Calculations on amorphous Er0.7Si0.3O1.65 on monolayer WS2 with r2SCAN meta-GGA (remark: a learned potential made the glass; this method failed its lab check) yield a gate insulator density ρ_ins of 6.982 g cm⁻³ and an optical permittivity of the dielectric of 3.298.
Calculations on the a-Sr0.6Ti0.4O1.4/GaN insulator-semiconductor interface with r2SCAN meta-GGA (remark: a learned potential made the glass) yield a gate insulator density ρ_ins of 3.907 g cm⁻³ and an optical permittivity of the dielectric of 3.289.
With r2SCAN meta-GGA, we obtain for the a-Si0.9Mg0.1O1.9/ML MoS2 insulator-semiconductor interface (remark: a learned potential made the glass; this method failed its lab check) a gate insulator density ρ_ins of 2.335 g cm⁻³ and an optical permittivity of the dielectric of 2.215.
Calculations on the a-GaInO3/SiGe3 insulator-semiconductor interface with r2SCAN meta-GGA (remark: a learned potential made the glass; this method failed its lab check) yield a gate insulator density ρ_ins of 5.924 g cm⁻³ and an optical permittivity of the dielectric of 3.960.
Calculations on amorphous Al2Si2O7 on Ge with r2SCAN meta-GGA (remark: a learned potential made the glass; this method failed its lab check) yield a gate insulator density ρ_ins of 2.375 g cm⁻³ and an optical permittivity of the dielectric of 2.264.
With r2SCAN meta-GGA, we obtain for amorphous DyLaO3 on GaN (remark: a learned potential made the glass) a gate insulator density ρ_ins of 6.925 g cm⁻³ and an optical permittivity of the dielectric of 3.981.
With r2SCAN meta-GGA, we obtain for the a-CaSiO3/4H-SiC insulator-semiconductor interface (remark: a learned potential made the glass) a gate insulator density ρ_ins of 2.652 g cm⁻³ and an optical permittivity of the dielectric of 2.563.
Calculations on the a-Si0.6Y0.4O1.8/3C-SiC insulator-semiconductor interface with r2SCAN meta-GGA (remark: a learned potential made the glass; this method failed its lab check) yield a gate insulator density ρ_ins of 3.371 g cm⁻³ and an optical permittivity of the dielectric of 2.728.
With r2SCAN meta-GGA, we obtain for the a-Hf0.8B0.2O1.16N0.5/GaN insulator-semiconductor interface (remark: a learned potential made the glass) a gate insulator density ρ_ins of 8.394 g cm⁻³ and an optical permittivity of the dielectric of 4.642.
Calculations on amorphous Ta0.9Pr0.1O2.4 on GaN with r2SCAN meta-GGA (remark: a learned potential made the glass) yield a gate insulator density ρ_ins of 6.926 g cm⁻³ and an optical permittivity of the dielectric of 3.963.
Calculations on the a-In0.8Nb0.2O1.7/Si insulator-semiconductor interface with r2SCAN meta-GGA (remark: a learned potential made the glass; this method failed its lab check) yield a gate insulator density ρ_ins of 6.025 g cm⁻³ and an optical permittivity of the dielectric of 4.207.
Calculations on the a-GeMgO3/4H-SiC insulator-semiconductor interface with r2SCAN meta-GGA (remark: a learned potential made the glass) yield a gate insulator density ρ_ins of 3.752 g cm⁻³ and an optical permittivity of the dielectric of 2.856.